RuCp2 adsorbed on amorphous SiO2 with 4.1 Si-CH3 per nm², coverage 0.69 per nm², intact; r2SCAN+rVV10 (remark: one small patch, and a learned potential made the glass); shortest nonbonded H···O distance between adsorbate H and surface O: 2.54 Å
EtOH adsorbed on bare α-MoO3(010), coverage 0.77 per nm², intact; r2SCAN+rVV10; shortest nonbonded H···O distance between adsorbate H and surface O: 2.27 Å
(1,5-cyclooctadiene)(ethylcyclopentadienyl)iridium adsorbed on hydroxylated α-Al2O3(0001), with 15.3 bridging OH per nm², coverage 0.73 per nm², intact; r2SCAN+rVV10; shortest nonbonded H···O distance between adsorbate H and surface O: 2.15 Å; maximum change in Ir–C bond length upon adsorption: -0.064 Å; largest change in C–C bond distance upon adsorption: 0.019 Å
H2 adsorbed on silicon (100)-(2×1) with one OH and one H on every dimer, the OH groups lined up on the same side of the row, coverage 0.85 per nm², intact; r2SCAN+rVV10; shortest nonbonded H···O distance between adsorbate H and surface O: 2.54 Å; largest change in H–H bond distance upon adsorption: 0.005 Å
HfCp2Me2 adsorbed on 4H-SiC(0001), with one OH on each top Si atom, coverage 1.02 per nm², intact; r2SCAN+rVV10 (remark: an idealized termination); shortest nonbonded H···O distance between adsorbate H and surface O: 2.41 Å